DFT results

## MnCoPtNi in Pmmm, -1.5% biaxial strain parallel to (100)
PBEsol results
mean Fermi velocity: 2.603 10⁵ m/s
largest spin moment on one atom: 2.739 μB
energy relative to the unstrained cell: 6.282 meV/atom
mean in-plane stress, positive in tension: -5.778 GPa